Computed values

With LDA, we obtain for Pb3Si2C3 (P3m1) a volume of 16.7 Å³ per atom.

With r2SCAN+D3(BJ), we obtain for substitutional Ga on the C site in minrecordite (CaZnC₂O₆) (1 in 8) (remark: doubtful: the cell isn't fully relaxed) a total magnetization of the cell of 1 Bohr magnetons and a highest spin moment of any atom of 0.160 Bohr magnetons.

Calculations on a neutral Hf antisite on the Zr site (site 2 of 2) in Zr₃HfO₈ (Amm2) (24-atom cell) with PBEsol yield a mean outward displacement of first-shell atoms from the defect site of -0.008 Å and a maximum host-atom displacement of 0.009 Å.

With r2SCAN, we obtain for InGaO₃ (R32) (remark: doubtful) a direction-averaged hole mass m_h (harmonic mean) of 1.997 m_0.

Calculations on YScIn₂N₄ (Pmm2) with HSE06 yield a calculated bandgap energy of 2.39 eV.

Calculations on IrInBi (F-43m) with LDA yield a cell length a of 6.449 Å.

With LDA, we obtain for IrPd₃(101̄0) surface (P3̄m1) (9.4 Å film) a calculated bandgap energy of 0.00 eV.

Calculations on PbCdTe₂ (R3̄m) with PBEsol yield an E_form of -0.31 eV per atom.